Computed values

SevenNet-0 (machine-learned potential) run on Ag2Au2OSe [Amm2] finished: shear modulus (Hill average) = 9.49 GPa, Young's modulus (Hill average) = 26.64 GPa
PET-OMAD-S (machine-learned potential) run on orthorhombic TiMoAl4 [Amm2, no. 38] finished: shear modulus (Hill average) = 74.53 GPa, Young's modulus (Hill average) = 185.4 GPa
PET-MAD-S 1.6 (machine-learned potential) run on orthorhombic InAl2P2As [Imm2, no. 44] finished: shear modulus (Hill average) = 38.39 GPa, Young's modulus (Hill average) = 97.48 GPa
Stillinger-Weber (force field) run on rhombohedral Zn7S4Se3 [R3m, no. 160] finished: shear modulus (Hill average) = 31.22 GPa, Young's modulus (Hill average) = 83.28 GPa, elastic constant C11 = 125.4 GPa, elastic constant C12 = 62.09 GPa, elastic constant C13 = 60.32 GPa, elastic constant C33 = 136.6 GPa
PET-MAD-S 1.6 (machine-learned potential) run on rhombohedral Hf2ZrCP [R3m, no. 160] finished: shear modulus (Hill average) = 82.58 GPa, Young's modulus (Hill average) = 204.8 GPa, elastic constant C11 = 247.3 GPa, elastic constant C12 = 67.09 GPa, elastic constant C13 = 70.88 GPa, elastic constant C33 = 269.1 GPa
SevenNet-0 (machine-learned potential) run on monoclinic CdGeN2 [P2_1/c, no. 14] finished: shear modulus (Hill average) = 41.46 GPa, Young's modulus (Hill average) = 110.8 GPa, Poisson's ratio (Hill average) = 0.336, longitudinal speed of sound in a polycrystal = 5.242 km/s, transverse speed of sound in a polycrystal = 2.603 km/s, elastic Debye temperature = 357.0 K
PET-OMat-S (machine-learned potential) run on tetragonal Cu3Zn2Al [P4/mmm, no. 123] finished: shear modulus (Hill average) = 36.01 GPa, Young's modulus (Hill average) = 97.99 GPa, elastic constant C11 = 126.0 GPa, elastic constant C12 = 114.0 GPa, elastic constant C13 = 110.5 GPa, elastic constant C33 = 133.9 GPa
PET-OMat-S (machine-learned potential) run on rocksalt InN [Fm-3m, no. 225] finished: shear modulus (Hill average) = 90.39 GPa, Young's modulus (Hill average) = 225.9 GPa, elastic constant C11 = 232.4 GPa, elastic constant C12 = 109.2 GPa, elastic constant C44 = 116.9 GPa
PET-OMAD-S (machine-learned potential) run on trigonal In2AlN3 [P3m1, no. 156] finished: shear modulus (Hill average) = 60.44 GPa, Young's modulus (Hill average) = 159.6 GPa, elastic constant C11 = 238.5 GPa, elastic constant C12 = 101.9 GPa, elastic constant C13 = 90.08 GPa, elastic constant C33 = 295.4 GPa
EAM (force field) run on tetrataenite (NiFe) finished: shear modulus (Hill average) = 52.96 GPa, Young's modulus (Hill average) = 140.9 GPa, elastic constant C11 = 258.0 GPa, elastic constant C12 = 34.42 GPa, elastic constant C13 = 123.1 GPa, elastic constant C33 = 171.1 GPa
PET-OMat-S (machine-learned potential) run on TiNbAl2 [Pmmm] finished: shear modulus (Hill average) = 59.90 GPa, Young's modulus (Hill average) = 155.1 GPa, Poisson's ratio (Hill average) = 0.295, longitudinal speed of sound in a polycrystal = 6.490 km/s, transverse speed of sound in a polycrystal = 3.501 km/s, elastic Debye temperature = 456.6 K
PBE run on wurtzite CdTe [P6_3mc, no. 186] finished: shear modulus (Hill average) = 12.99 GPa, Young's modulus (Hill average) = 34.68 GPa, elastic constant C11 = 53.37 GPa, elastic constant C12 = 28.33 GPa, elastic constant C13 = 22.38 GPa; vs measured: CdTe (F-43m): shear modulus = 14.2 GPa; CdTe (zincblende, F-43m): Young's modulus = 37 GPa
PET-OMat-S (machine-learned potential) run on cubic ZrPtGe [F-43m, no. 216] finished: shear modulus (Hill average) = 57.11 GPa, Young's modulus (Hill average) = 151.0 GPa, elastic constant C11 = 198.2 GPa, elastic constant C12 = 113.3 GPa, elastic constant C44 = 69.66 GPa, Poisson's ratio (Hill average) = 0.322
PET-OMat-S (machine-learned potential) run on cubic CaAl2S4 [Fd-3m, no. 227] finished: shear modulus (Hill average) = 10.25 GPa, Young's modulus (Hill average) = 29.33 GPa, elastic constant C11 = 75.63 GPa, elastic constant C12 = 67.53 GPa, elastic constant C44 = 18.74 GPa, Poisson's ratio (Hill average) = 0.430
PBEsol run on rhombohedral ordered Mg0.5Zn0.5O [R-3m, no. 166] finished: shear modulus (Hill average) = 84.43 GPa, Young's modulus (Hill average) = 217.5 GPa, energy relative to the Cm structure = 0.84 meV/atom
r2SCAN run on zincblende Si0.5Sn0.5 finished: shear modulus (Hill average) = 42.23 GPa, Young's modulus (Hill average) = 103.7 GPa, energy relative to the P3m1 structure = -0.64 meV/atom, Poisson's ratio (Hill average) = 0.228, Vickers hardness (empirical estimate) = 6.377 GPa
SevenNet-l3i5 (machine-learned potential) run on Sn2GeSiO8 [Pm] finished: shear modulus (Hill average) = 108.8 GPa, Young's modulus (Hill average) = 276.8 GPa, Poisson's ratio (Hill average) = 0.272, longitudinal speed of sound in a polycrystal = 7.576 km/s, transverse speed of sound in a polycrystal = 4.238 km/s, elastic Debye temperature = 638.4 K
PET-OMAD-S (machine-learned potential) run on monoclinic Sb3V3N8 [Pm, no. 6] finished: shear modulus (Hill average) = 22.14 GPa, Young's modulus (Hill average) = 54.48 GPa, Poisson's ratio (Hill average) = 0.231, longitudinal speed of sound in a polycrystal = 3.678 km/s, transverse speed of sound in a polycrystal = 2.177 km/s, elastic Debye temperature = 284.9 K
SevenNet-l3i5 (machine-learned potential) run on cubic Zr3SiC4 [P-43m, no. 215] finished: shear modulus (Hill average) = 37.77 GPa, Young's modulus (Hill average) = 103.9 GPa, elastic constant C11 = 171.3 GPa, elastic constant C12 = 123.1 GPa, elastic constant C44 = 51.08 GPa, Poisson's ratio (Hill average) = 0.376
MACE-MPA-0 (machine-learned potential) run on Mg2InGa3O8 [R-3m] finished: shear modulus (Hill average) = 70.22 GPa, Young's modulus (Hill average) = 182.6 GPa, elastic constant C11 = 259.1 GPa, elastic constant C12 = 107.5 GPa, elastic constant C13 = 88.19 GPa, elastic constant C33 = 287.8 GPa
MACE-MPA-0 (machine-learned potential) run on monoclinic Pt3PdGeSi3 [Pm, no. 6] finished: shear modulus (Hill average) = 60.54 GPa, Young's modulus (Hill average) = 162.2 GPa
PET-MAD-S 1.6 (machine-learned potential) run on rhombohedral ordered Cd0.5Zn0.5Te [R3m, no. 160] finished: shear modulus (Hill average) = 18.48 GPa, Young's modulus (Hill average) = 48.31 GPa, energy relative to the P3m1 structure = -6.70 meV/atom, Poisson's ratio (Hill average) = 0.307, longitudinal speed of sound in a polycrystal = 3.423 km/s, transverse speed of sound in a polycrystal = 1.807 km/s
GFN1-xTB (tight binding) run on trigonal HfSi4C5 [P3m1, no. 156] finished: shear modulus (Hill average) = 47.26 GPa, Young's modulus (Hill average) = 129.8 GPa, elastic constant C11 = 331.4 GPa, elastic constant C12 = 106.0 GPa, elastic constant C13 = 78.70 GPa
PBEsol run on monoclinic In5AlN4As2 [Cm, no. 8] (remark: doubtful) finished: shear modulus (Hill average) = 39.90 GPa, Young's modulus (Hill average) = 105.1 GPa, Poisson's ratio (Hill average) = 0.317, Vickers hardness (empirical estimate) = 6.025 GPa, longitudinal speed of sound in a polycrystal = 4.926 km/s, transverse speed of sound in a polycrystal = 2.550 km/s